HSE06 ΔSCF run on a-Al2O3/a-In3GaZn2O8 stack, O atom (bonded to 2 Al at 1.69 to 1.70 Å with an angle of 136°; 3.7 Å from the defect's centre; 1.9 Å into the amorphous Al2O3 from the interface) at an O vacancy (charge +2; 4.2 Å into the amorphous Al2O3 from the interface) in a stack (remark: atoms' shifts narrowly missed their lab check; one small model of the interface; includes a wider rearrangement of the stack; an unsure alignment) finished: E_B − ⟨E_B⟩ for O 1s (average taken inside the amorphous Al2O3 without the defect) = -1.00 eV